First-principles data

orthorhombic In5La6Sb in Immm by r2SCAN => electron occupation of the 5p subshell per indium atom 1.9, In 5p-band center vs. EF (occupied states) -1.54 eV, electron occupation of the 5s subshell per antimony atom 1.5, Sb 5s-band center vs. EF (occupied states) -9.46 eV, electron occupation of the 5p subshell per antimony atom 3.5, Sb 5p-band center vs. EF (occupied states) -2.70 eV
tetragonal CoMoNb2 in P4/mmm by r2SCAN => average interband ε₂ between 800 and 2500 nm 37
tetragonal CaGaRh2Sn in P4/nmm by r2SCAN => L* 80, CIELAB red-green coordinate a* 0.00, b* (CIELAB color) 5, C* 5
monoclinic Be2Cl6Zn in C2/c by r2SCAN => effective mass of electrons 0.77 m0